Simulation summary

ordered Zn<sub>0.5</sub>Cd<sub>0.25</sub>Hg<sub>0.25</sub>S<sub>0.75</sub>Se<sub>0.25</sub> (space group Amm2, orthorhombic), biaxially strained by +2.25% in the (100) plane / DFT (r2SCAN) / calculated smallest direct gap: 0.741 eV